crystal; case; theory; remark; ΔΔE_ads vs. clean surface (positive = weaker binding) [eV]
NH₃ on EtCp-precovered Ru(0001) (1.3 EtCp/nm²); slab cell with a surface area of 1.59 nm²; rev-vdW-DF2; "this method missed its lab check on clean surfaces; the clean surface's cell may differ in width"; 0.19
H₂(ads) on H-precovered Mo(321) with an H areal density of 13.5 × 10^14 cm⁻²; slab cell with a surface area of 1.11 nm²; rev-vdW-DF2; "this method missed its lab check on clean surfaces; it may split as it lands"; 0.23